| Compound | Symmetry | Theory | Remark | Result |
|---|---|---|---|---|
| orthorhombic Mg₂Hg₂ZnSe₅ | Imm2 | PET-MAD-S 1.6 (machine-learned potential) | - | bulk modulus 49 GPa |
| hexagonal RaIrPdSe₆ | P-6m2 | rMS-RPBEl | doubtful: the cell's symmetry or starting geometry may have kept it from a lower structure | density of states within about 0.2 eV of the Fermi level 0.478 states/eV per atom |